Computed values

When a bcc sodium(111) slab (slab thickness = 14.5 Å) is calculated with r2SCAN, the mean NN distance is 3.584 Å, the extent of the slab's atomic coordinates along the surface normal is 13.23 Å and the minimum atomic pair distance r_min is 3.567 Å.
When a Pd5Zn2Si(100) slab (No. 55) (slab thickness = 10.7 Å) is calculated with r2SCAN, the mean NN distance is 2.465 Å, the extent of the slab's atomic coordinates along the surface normal is 9.702 Å and the minimum atomic pair distance r_min is 2.352 Å.
We ran r2SCAN on a LaNiAs2(100) slab (No. 129) (slab thickness = 7.9 Å) and found that its mean NN distance is 2.529 Å, its extent of the slab's atomic coordinates along the surface normal is 6.442 Å and its minimum atomic pair distance r_min is 2.273 Å.
We ran r2SCAN on the (100) surface of BaLaSi2 (Cmcm) (11.4 Å film) and found that its mean NN distance is 2.830 Å, its extent of the slab's atomic coordinates along the surface normal is 10.04 Å and its minimum atomic pair distance r_min is 2.359 Å.
When a Pt4Cu(100) slab (No. 87) (slab thickness = 9.1 Å) is calculated with r2SCAN, the mean NN distance is 2.670 Å, the extent of the slab's atomic coordinates along the surface normal is 8.243 Å and the minimum atomic pair distance r_min is 2.629 Å.
When the (10-10) surface of Mo2C (P-31m) (18.0 Å film) is calculated with r2SCAN, the mean NN distance is 2.084 Å, the extent of the slab's atomic coordinates along the surface normal is 16.57 Å and the minimum atomic pair distance r_min is 1.995 Å.
We ran HSE06+D3 on an isolated sheet of TaVMo2O11 (No. 160) (layer count 1) and found that its mean NN distance is 1.760 Å, its thickness between the outermost atoms is 8.960 Å and its a-axis lattice constant is 5.518 Å.
When a sheet of Pb8S4TeSe3 is calculated with r2SCAN, the mean NN distance is 2.748 Å, the thickness between the outermost atoms is 3.131 Å, the a-axis lattice constant is 8.837 Å, the b is 17.31 Å, the average nearest-neighbor distance around Se (CN = 5) is 3.007 Å and the average nearest-neighbor distance around Te (CN = 5) is 3.164 Å.
When a ScMn2Al5(100) slab (No. 139) (slab thickness = 3.9 Å) is calculated with r2SCAN, the mean NN distance is 2.729 Å, the extent of the slab's atomic coordinates along the surface normal is 3.047 Å and the minimum atomic pair distance r_min is 2.680 Å.
We ran r2SCAN on a tetragonal molybdenum dioxide(101) slab (slab thickness = 10.4 Å) and found that its mean NN distance is 1.950 Å, its extent of the slab's atomic coordinates along the surface normal is 9.289 Å and its minimum atomic pair distance r_min is 1.883 Å.
We ran PBEsol on a MnRhNiAl(110) slab (No. 216) (slab thickness = 8.3 Å) and found that its mean NN distance is 2.478 Å, its extent of the slab's atomic coordinates along the surface normal is 6.408 Å and its minimum atomic pair distance r_min is 2.397 Å.
When a film, in (100) orientation, of BaMgGa3 (t ≈ 14 Å, outermost Ga atoms replaced with Al) is calculated with PBEsol, the mean NN distance is 2.811 Å, the thickness between the outermost atoms is 11.71 Å and the distance from a substituent to the closest unsubstituted atom of the slab is 2.616 Å.
We ran r2SCAN on a Ti2FeIn(110) slab (No. 123) (slab thickness = 4.1 Å) and found that its mean NN distance is 2.515 Å, its extent of the slab's atomic coordinates along the surface normal is 2.287 Å and its minimum atomic pair distance r_min is 2.329 Å.
When a BaZn(10-10) slab (No. 194) (slab thickness = 12.0 Å) is calculated with r2SCAN, the mean NN distance is 2.986 Å, the extent of the slab's atomic coordinates along the surface normal is 10.52 Å and the minimum atomic pair distance r_min is 2.565 Å.
We ran r2SCAN on a RuPtNi3Al5(110) slab (No. 99) (slab thickness = 8.4 Å) and found that its mean NN distance is 2.466 Å, its extent of the slab's atomic coordinates along the surface normal is 6.508 Å and its minimum atomic pair distance r_min is 2.369 Å.
We ran PBEsol on a SrTe3(100) slab (No. 113) (slab thickness = 15.5 Å) and found that its mean NN distance is 3.061 Å, its extent of the slab's atomic coordinates along the surface normal is 15.38 Å and its minimum atomic pair distance r_min is 2.934 Å.